First-principles data

PET-OMat-S (machine-learned potential) gives KLi2Sb [Pmmn] a lowest zone-centre optic mode frequency (negative when imaginary) of 66.73 1/cm.